Task: estimate the PBE+D3(BJ) result for BiSb3Te6 [#160] (ε_[1-100] = +1%, uniaxial).
Answer: mean transverse strain -0.343 %

Task: estimate the GGA-PBEsol result for SnSi6Ge7 [#160] (ε_[0001] = -1%, uniaxial).
Answer: mean transverse strain 0.207 %

Q: What does GGA-PBEsol give for AlCuAg [#156] (ε_[0001] = +2.4%, uniaxial)?
A: The mean transverse strain is -0.645 %.

Q: What does LDA give for Ga3In2Sc3 [#187] (ε_[0001] = +1%, uniaxial)?
A: The mean transverse strain is -0.308 %.